Simulation summary

According to r²SCAN, a (010)-oriented surface of ScInAlN$_3$ in C2/c (4.7 Å thick) has an average nearest-neighbor distance of 2.043 angstrom, a film thickness measured between the outermost atomic centers of 3.546 angstrom and a minimum nearest-neighbour distance of 1.906 angstrom.
At the r²SCAN level, a (110)-oriented surface of Zr$_3$Ti$_2$Ag in P4/mmm (8.7 Å thick) shows an average nearest-neighbor distance of 2.882 angstrom, a film thickness measured between the outermost atomic centers of 6.592 angstrom and a minimum nearest-neighbour distance of 2.817 angstrom.
At the HSE06+D3 level, a sheet of RhGaSe3 in P21/m (3 layers) shows an average nearest-neighbor distance of 2.411 angstrom, a vertical distance between the top and bottom atoms of 26.49 angstrom and a mean interlayer spacing ⟨d⟩ of 9.805 angstrom.
At the PBEsol level, the (10-10) surface of Au3Bi5Sb in P31m (17.6 Å film) shows an average nearest-neighbor distance of 2.849 angstrom, a film thickness measured between the outermost atomic centers of 16.05 angstrom and a minimum nearest-neighbour distance of 2.769 angstrom.
According to r²SCAN, orthorhombic SrPtCuAl5 (010) in Imm2, orthorhombic (18.2 Å thin film) has an average nearest-neighbor distance of 2.543 angstrom, a film thickness measured between the outermost atomic centers of 17.08 angstrom and a minimum nearest-neighbour distance of 2.327 angstrom.
According to r²SCAN, a (001)-oriented surface of MgY$_2$Se$_3$ in I4/mmm (8.6 Å thick) has an average nearest-neighbor distance of 2.795 angstrom, a film thickness measured between the outermost atomic centers of 6.016 angstrom and a minimum nearest-neighbour distance of 2.759 angstrom.
According to PBEsol, a (110)-oriented surface of Sc$_4$Ni$_2$GaGe$_4$ in C2/m (7.6 Å thick) has an average nearest-neighbor distance of 2.484 angstrom, a film thickness measured between the outermost atomic centers of 6.519 angstrom and a minimum nearest-neighbour distance of 2.280 angstrom.
According to PBEsol, a (100)-oriented surface of Au$_2$In in Cmc2$_1$ (4.4 Å thick) (remark: doubtful: the cells may differ in a second way, such as a distortion that only some of them made, so their differences needn't come from the stated change) has an average nearest-neighbor distance of 2.780 angstrom, a film thickness measured between the outermost atomic centers of 3.450 angstrom and a minimum nearest-neighbour distance of 2.761 angstrom.
At the HSE06 level, a (110)-oriented surface of Ba$_2$CaSeO$_6$ in Fm-3m (11.5 Å thick) shows an average nearest-neighbor distance of 2.025 angstrom, a film thickness measured between the outermost atomic centers of 10.91 angstrom and a minimum nearest-neighbour distance of 1.713 angstrom.
At the r²SCAN level, the (110) surface of Mg5PdCu4 in P4/mmm (6.6 Å film) shows an average nearest-neighbor distance of 2.641 angstrom, a film thickness measured between the outermost atomic centers of 4.607 angstrom and a minimum nearest-neighbour distance of 2.556 angstrom.
At the r2SCAN+D3(BJ) level, an atomically thin sheet of titanium disulphide in C2/m (thickness of 2 layers) shows an average nearest-neighbor distance of 2.414 angstrom, a vertical distance between the top and bottom atoms of 8.724 angstrom and a mean interlayer spacing ⟨d⟩ of 5.912 angstrom.
According to PBEsol, a (001)-oriented surface of La$_8$PdSn$_2$ in C2/m (19.3 Å thick) has an average nearest-neighbor distance of 3.095 angstrom, a film thickness measured between the outermost atomic centers of 18.32 angstrom and a minimum nearest-neighbour distance of 2.776 angstrom.
At the PBEsol level, a (11-20)-oriented surface of Mn$_2$Rh$_3$Ge in P-3m1 (6.4 Å thick) shows an average nearest-neighbor distance of 2.529 angstrom, a film thickness measured between the outermost atomic centers of 4.407 angstrom and a minimum nearest-neighbour distance of 2.469 angstrom.
At the HSE06 level, the (100) surface of Zr2N2O in I4/mmm (10.0 Å film) shows an average nearest-neighbor distance of 2.013 angstrom, a film thickness measured between the outermost atomic centers of 7.964 angstrom and a minimum nearest-neighbour distance of 1.950 angstrom.
According to HSE06+D3, a sheet of Bi2Sb2Se3Te3 in P2/m (2 layers) has an average nearest-neighbor distance of 2.898 angstrom, a vertical distance between the top and bottom atoms of 17.79 angstrom and a mean interlayer spacing ⟨d⟩ of 10.17 angstrom.
At the PBEsol level, a (100) film of HfNbPd (about 8 Å thick (on the ordered crystal's own axes), with Ag for the outermost Pd) shows an average nearest-neighbor distance of 2.706 angstrom, a vertical distance between the top and bottom atoms of 7.010 angstrom and a distance from a substituted site to the nearest host atom in the film of 2.829 angstrom.
At the PBEsol level, a (111)-oriented surface of elemental manganese in Pm-3n (6.6 Å thick) (remark: doubtful) shows an average nearest-neighbor distance of 2.289 angstrom, a film thickness measured between the outermost atomic centers of 6.331 angstrom and a minimum nearest-neighbour distance of 2.231 angstrom.
According to r²SCAN, a (100)-oriented surface of Ca$_6$IrAg$_5$ in Cmmm (7.6 Å thick) has an average nearest-neighbor distance of 2.976 angstrom, a film thickness measured between the outermost atomic centers of 5.438 angstrom and a minimum nearest-neighbour distance of 2.821 angstrom.
At the r²SCAN level, the (100) surface of BaPd2Sb2 in P4/nmm (7.1 Å film) shows an average nearest-neighbor distance of 2.812 angstrom, a film thickness measured between the outermost atomic centers of 5.090 angstrom and a minimum nearest-neighbour distance of 2.586 angstrom.
According to HSE06, a (010)-oriented surface of InGa$_3$AlP$_5$ in Cm (7.8 Å thick) has an average nearest-neighbor distance of 2.356 angstrom, a film thickness measured between the outermost atomic centers of 6.414 angstrom and a minimum nearest-neighbour distance of 2.319 angstrom.
At the r²SCAN level, a (100)-oriented surface of CaIrNiP$_2$ in I-4m2 (3.9 Å thick) shows an average nearest-neighbor distance of 2.303 angstrom, a film thickness measured between the outermost atomic centers of 2.603 angstrom and a minimum nearest-neighbour distance of 2.188 angstrom.
According to r²SCAN, a (100)-oriented surface of Ta$_2$WB$_2$ in P4/mbm (9.1 Å thick) has an average nearest-neighbor distance of 2.165 angstrom, a film thickness measured between the outermost atomic centers of 7.942 angstrom and a minimum nearest-neighbour distance of 1.805 angstrom.
According to r²SCAN, the (0001) surface of MoIr3 in P63/mmc (8.7 Å film) has an average nearest-neighbor distance of 2.637 angstrom, a film thickness measured between the outermost atomic centers of 6.479 angstrom and a minimum nearest-neighbour distance of 2.617 angstrom.
According to PBEsol, a (110)-oriented surface of Y$_2$Sc$_3$ in I4/mmm (7.1 Å thick) has an average nearest-neighbor distance of 3.128 angstrom, a film thickness measured between the outermost atomic centers of 4.814 angstrom and a minimum nearest-neighbour distance of 2.995 angstrom.